NaCuTe (P4/nmm) / r2SCAN / total magnetic moment per atom: 0.00 μB/atom